Computed values

When inverse Heusler GaFeMn2 in F-43m (-3% equibiaxial strain in (001), other strain components zero) is calculated with HSE06, the electronic density of states near the Fermi level (within about 0.2 eV) is 0.385 states/eV per atom, the spin polarisation of the electronic states near the Fermi level is -41.62 % and the maximum local spin moment is 4.261 μB. When YLaK2O4 in P2/m (strained +2.25% in shear between [010] and [001]) is calculated with LDA, the computed direct band gap is 3.451 eV. When ordered Sn1.5Ge1.5N4 in R-3m is calculated with PBEsol (remark: doubtful), the hole eff. mass (directional harmonic avg.) is 1.115 m₀. We ran PBEsol on ordered Sr0.5Ca0.5PbTe0.5SeS0.5 in Pm and found that its longitudinal wave velocity of the polycrystalline aggregate is 3.687 km s⁻¹, its vt (polycrystal) is 2.080 km s⁻¹ and its Debye temperature derived from elastic moduli is 224.8 K. When Mg2ZnCd3Se6 in P1 is calculated with PBEsol, the electron effective mass is 0.12 m₀. We ran B3LYP on ScSb3SeTe5 in R3m and found that its computed energy gap is 0.85 eV. When Al4Ni2TaTi in Pmm2 is calculated with optPBE-vdW, the computed energy gap is 0.00 eV. Experimentally, unstrained GeO2 (phase not stated) has a density of 4.25 g/cm³. Experimentally, unstrained GeO2 (α-cristobalite type, P41212) has a = 4.99, c = 7.06 Å. We ran r²SCAN on alpha-cristobalite GeO2 (biaxial ε∥ = -0.5%, (100) plane) and found that its unit-cell parameter c is 7.077 Å, its mass per unit volume is 3.970 g/cm3, its average distance from each atom to its closest neighbor is 1.744 Å, its distance from germanium to the closest atom in its first coordination shell is 1.744 Å, its maximum first-shell Ge–neighbour separation r_max is 1.746 Å and its strain along the (100) plane normal is 0.137 %.